Computed values

At the r2SCAN with the coupling to phonons level, LiTb3Ir2 in P-3m1 shows an electronic heat capacity coefficient γel (r2SCAN functional) of 7.22 mJ/(mol K²).
At the r2SCAN with the coupling to phonons level, TiNb4 in I4/m shows an electronic heat capacity coefficient γel (r2SCAN functional) of 48.43 mJ/(mol K²).
According to r2SCAN with the coupling to phonons, trigonal Al2Zr4C5 in No. 164 has an electronic heat capacity coefficient γel (r2SCAN functional) of 16.19 mJ/(mol K²).
At the r2SCAN with the coupling to phonons level, monoclinic Ta3Y2Ge4 in No. 14 shows an electronic heat capacity coefficient γel (r2SCAN functional) of 11.55 mJ/(mol K²).
At the r2SCAN with the coupling to phonons level, hexagonal Hg2Th in No. 194 shows an electronic heat capacity coefficient γel (r2SCAN functional) of 2.97 mJ/(mol K²).
At the r2SCAN with the coupling to phonons level, Ac3Os in P6322 shows an electronic heat capacity coefficient γel (r2SCAN functional) of 11.80 mJ/(mol K²).
According to r2SCAN with the coupling to phonons, rhombohedral Pt2SrSi in No. 166 has an electronic heat capacity coefficient γel (r2SCAN functional) of 6.61 mJ/(mol K²).
At the r2SCAN with the coupling to phonons level, ZrTi2Nb4In in P4/mmm shows an electronic heat capacity coefficient γel (r2SCAN functional) of 37.47 mJ/(mol K²).
At the r2SCAN with the coupling to phonons level, Ti2NbAg4Au2In in P4/mmm shows an electronic heat capacity coefficient γel (r2SCAN functional) of 27.84 mJ/(mol K²).
At the r2SCAN with the coupling to phonons level, trigonal Mo2TiC2 in No. 164 shows an electronic heat capacity coefficient γel (r2SCAN functional) of 6.12 mJ/(mol K²).
At the r2SCAN with the coupling to phonons level, hexagonal MoMg3B8 in No. 191 shows an electronic heat capacity coefficient γel (r2SCAN functional) of 9.56 mJ/(mol K²).
At the r2SCAN with the coupling to phonons level, orthorhombic Mo3C2 in No. 31 shows an electronic heat capacity coefficient γel (r2SCAN functional) of 10.67 mJ/(mol K²).